Simulation summary

r²SCAN+rVV10 gives the reaction HfCl4 → HfCl3* + Cl* at a full inhibitor layer of aniline (bound by aniline → C6H6N* + ½ H2; 4.3 per nm²) on clean NiAl(110) surface (0.92 nm² cell) (remark: the inhibitors move aside, over an unknown barrier) a q_Bader of the reacting Ni atom at the transition state of -1.41 e, a q_Bader of the reacting Hf atom at the transition state of 2.32 e and a q_Bader of the reacting Cl atom at the transition state of -0.79 e.